crystal	space group	case	method	electronic DOS in a window of about ±0.2 eV centered on the Fermi energy [states/eV per atom]
Ti2C	Pnma	(100) surface, 14.9 Å film	r2SCAN+D3(BJ)-ATM	0.746